DFT results

O-covered buckled-dimer Si0.5Ge0.5(100)-p(2×2) (19.6 O per nm², starting from the bare surface), removal of one surface atom as GeO(g), 1.23 nm² supercell | rev-vdW-DF2//r2SCAN+rVV10 (remark: not checked against measurements; a rebuilt layer, which a real surface needn't reach; an upper bound; one random arrangement of the alloy) | ΔE_removal at the most favorable site found, with any ligands drawn from the surface 3.38 eV